Simulation summary

the gas-phase dissociation GeCl2(thf) → GeCl(thf) + Cl (thf: tetrahydrofuran) was studied in PBE0-D3(BJ)//ωB97X-D3(BJ) (remark: not checked against measurements), where its bond dissociation energy at 0 K equals 4.12 eV.